{"formula": "Bi3STe2", "sg": "P-3m1", "xc": "PBE+D3(BJ)", "energy of formation [eV per atom]": -0.2}
{"formula": "AgH3Li2", "sg": "C2/m", "xc": "SevenNet-0+D3(BJ) (machine-learned potential)", "energy of formation [eV per atom]": -0.3}